formula; space group; case; theory; remark; result
free pair of neutral copper and ruthenium atoms; -; lowest electronic state found, unrestricted calculation; scalar-relativistic r²SCAN; -; spin-squared expectation value ⟨S²⟩ at 2.2 Å 3.80
gas-phase electron–SiFClI2 collision process yielding the SiFClI⁺ fragment ion, a neutral I atom and 2 free electrons; -; -; PBE0-D3(BJ)//ωB97X-D3(BJ); not checked against measurements; thermodynamic threshold (T = 0 K) 10.97 eV
clean C54-TiSi2(001); -; "reaction Hf(NMe2)4 → Hf(NMe2)3* + NMe2* (Hf(NMe2)4 = tetrakis(dimethylamido)hafnium) at a full inhibitor layer of acetic acid (bound by AcOH → C2H3O2* + H*; 3.2 per nm²), less one molecule per cell,, 1.57 nm² supercell"; optB88-vdW//r²SCAN+rVV10; "not checked against measurements; other bonds change too; the slab has a lower form"; ΔEr for forming the adsorbed products from the non-interacting reactants -0.06 eV
wurtzite aluminum nitride; P63mc, hexagonal; aluminum-site titanium complexed with nitrogen-site carbon, minimum-energy configuration at every charge state; HSE06; not checked against measurements; "shift of the defect formation energy on -1.5% hydrostatic volume change, q = -1, Fermi level pinned at the valence band maximum 174 meV; shift of the defect formation energy on +1.5% hydrostatic volume change, q = -1, Fermi level pinned at the valence band maximum -172 meV; formation enthalpy change of the defect in charge state -1 with -2% equibiaxial strain in the (001) plane, Fermi energy at the valence-band edge 587 meV; formation enthalpy change of the defect in charge state -1 with +2% equibiaxial strain in the (001) plane, Fermi energy at the valence-band edge -635 meV; change in defect formation energy at -1% strain under uniaxial stress along [100] for charge state -1, most favorable orientation, Fermi level at the VBM 102 meV; change in defect formation energy at +1% strain under uniaxial stress along [100] for charge state -1, most favorable orientation, Fermi level at the VBM -130 meV"
bare Mo(110) versus amorphous TiO2 with 4.1 OH per nm²; -; "initial uptake of MoO2Cl2 after the inhibitor ethanol (100 Pa; a layer with a one-molecule gap in each cell wherever it stays), precursor at 10 Pa"; transition-state theory on r²SCAN+rVV10 (no better than guessing on published processes); "this method missed its lab check on sticking probabilities; first steps on ideal surfaces, not a film's selectivity; one patch of a glass that a learned potential made; the limits are for a further step that takes 1 s or no time; this approach missed its lab check on selectivity; uptake on Mo(110) is rough"; "lower limit of log10 of the uptake-rate ratio Mo(110)/TiO2 at 250 °C 0.0; upper limit of log10 of the uptake rate on Mo(110) over that on TiO2 at 250 °C 4.0"
the gas-phase dissociation GeMe3(NMe2) → GeMe2(NMe2) + CH3; -; -; B2GP-PLYP-D3(BJ)//ωB97X-D3(BJ); not checked against measurements; 0 K bond dissociation energy 3.24 eV
Al2O3 on Si(001); -; "O atom (bonded to 2 Al at 1.70 Å with an angle of 136°; 3.6 Å into the amorphous Al2O3 from the interface) in a stack"; r²SCAN ΔSCF on HSE06 geometries; "atoms' shifts narrowly missed their lab check; one small model of the interface"; O 1s CLS vs. mean BE inside a-Al2O3 -1.57 eV
amorphous oxide of In and Ga in the atomic ratio 3:1; -; "O atom (neighbours Ga at 1.86 Å (which has 4 O), In at 2.13 Å (5 O), In at 2.21 Å (5 O); 2.43 Å from the defect) at an O vacancy (charge +2; the missing O was bonded to 3 In and 1 Ga; nearest metals In at 2.2 Å, Ga at 2.3 Å, In at 2.3 Å, In at 2.8 Å and Ga at 3.1 Å)"; r²SCAN with a full core hole; "such values missed their lab check; a learned potential made the glass"; "oxygen K-edge absorption threshold shift ΔE relative to the same atom in the absence of the defect 0.13 eV; shift of the intensity-weighted mean energy of the O K-edge absorption vs. the same atom with the defect absent -0.02 eV"
monoclinic ZrO2; P21/c; S on O's site, on the O site with 3 Zr neighbours at a mean 2.09 Å, net spin 0 μB at charge +4 and 1 μB at charge +3; r2SCAN; "it has rearranged away from the named sites; one charge is never the lowest (negative U); such energies were too low in their lab check"; Eem^vert (e⁻ capture, initial q = +4) 1.08 eV
the aqueous conversion of [Hf(SO4)2(H2O)4] (dodecahedral, singlet, ligand bound by 4 sulfuryl O) to [Hf(SO4)2(H2O)6] (square antiprismatic, singlet, ligand bound by 2 sulfuryl O); -; "balanced by liquid water; ligand, in any protonation state: sulfate"; ωB97M-V/SMD//B3LYP-D4 with 12 explicit outer waters and a learned potential's vibrations; "not checked against measurements; unsure by about 10 kJ/mol"; standard Gibbs energy change at 25 °C 34.0 kJ/mol
diamond (carbon); -; mercury at a substitutional site, μ_tot(q = -1) = 1 μB, μ_tot(q = -2) = 0 μB; HISS; this method missed its lab check; "ε(−/2−) − Ev 4.14 eV; Ec − ε(−/2−) 1.87 eV"
amorphous SiO2 bearing 4.1 OH groups per square nanometer; -; "C atom (in C7H8OSi; bonded to 2 C and Si) of the adsorbed product of the step O-H* + O-SiPh(OMe)2* → (O)2SiPh(OMe)* + MeOH (earlier: SiPh(OMe)3 binds at O-H and loses OMe as MeOH), coverage = 0.69/nm2"; PBEsol ΔSCF on r²SCAN+rVV10 geometries; "not checked against measurements; one small patch, and a learned potential made the glass; the surface is metastable, as it has a lower form; the product may have lower forms"; core-level C 1s binding-energy shift (relative to C bonded to 2 C and Si in gaseous SiPh(OMe)3) 0.28 eV
Hf0.5Zr0.5O2/SiO2 gate stack on Si(001); -; "O atom (bonded to 1 Si at 1.61 Å and 1 Zr at 2.04 Å with an angle of 157°; 0.9 Å into the amorphous SiO2 from the SiO2/Hf0.5Zr0.5O2 interface nearest the channel's upper face) in a stack"; r²SCAN ΔSCF on HSE06 geometries; "atoms' shifts narrowly missed their lab check; one small model of the interface"; ΔEB(O 1s) relative to the average inside the amorphous SiO2 on the upper channel face -1.17 eV
amorphous Si3N4, surface groups: 4.3 NH2/nm² + 4.3 NH/nm²; -; benzenethiol adsorbed, 1.16 nm² supercell; r²SCAN+rVV10; "one patch of a glass that a learned potential made; the slab has a lower form"; "shortest adsorbate–surface S–H distance (S of the adsorbate, H of the surface) 2.45 Å; shortest adsorbate–surface H–N distance (H of the adsorbate, N of the surface) 2.32 Å; Bader net charge of the adsorbate -0.01 e"
m-HfO2(-111)-supported In_4 cluster (bare support); -; minimum-energy configuration found, non-reacted with the surface; PBEsol; the same calculation in r2SCAN+rVV10 missed its lab check; "per-atom dissociation energy of the supported cluster into isolated adatoms 0.53 eV; adatom detachment energy (one atom, final state an isolated adatom) 0.74 eV; per-atom atomization energy of the supported cluster, to free atoms and the bare surface 1.94 eV; E_frag (2 + 2 atoms, fragments adsorbed) 0.84 eV"
nickel monoaluminide; Pm-3m, cubic; slip on (110) with slip vector [001], ε⊥ = +3% (tension positive), energies as enthalpies at the resulting constant normal stress; PBEsol on r²SCAN geometries; not checked against measurements; unstable stacking fault energy γ_usf with in-plane relaxation also allowed 613 mJ/m²